Calculations on the reaction RhF6* → RhF5* + F* on Rh(111) precovered with 15.9 Zn per nm² (1.01 nm² cell) with harmonic transition-state theory on optB88-vdW//rev-vdW-DF2 (remark: the same calculation in rev-vdW-DF2 missed its lab check on clean surfaces' barriers; may be too fast, as any rise to the separated fragments isn't counted; further bonds break past the saddle) yield a log10 of the reaction probability per incident gas molecule at 300 °C of 0.0.
With harmonic transition-state theory on r2SCAN+rVV10//rev-vdW-DF2, we obtain for the dissociation of adsorbed HCOOH to adsorbed CHOH and O on Ru(0001) with 2.5 preadsorbed acetylacetonate ligands per nm² (1.59 nm² cell, acac: acetylacetonate) (remark: the same calculation in rev-vdW-DF2 missed its lab check on clean surfaces' barriers; any barrier to entering the layer is left out) a log10 of the unblocked reaction probability per gas-surface encounter at 300 °C (no blocking by the layer) of -5.6.
Calculations on the reaction HCOOH* → HCO* + OH* on Mo(110) precovered with 4.5 N(CH3)2 per nm² (1.12 nm² cell) with harmonic transition-state theory on rev-vdW-DF2 (remark: this method missed its lab check on clean surfaces' barriers; the layer rearranges into a higher form than its reference, and a lower one may exist; any barrier to entering the layer is left out) yield a log10 of the unblocked reaction probability per gas-surface encounter at 300 °C (no blocking by the layer) of -0.5.
Calculations on the dissociation of adsorbed CH3OH into adsorbed CH2OH and H on the Ir(211) surface precovered with 1.6 MeCp ligands per nm² (in-plane cell area 1.82 nm²) with harmonic transition-state theory on RPBE//rev-vdW-DF2 (remark: any barrier to entering the layer is left out) yield a log10 of the unblocked reaction probability per gas-surface encounter at 300 °C (no blocking by the layer) of -8.5.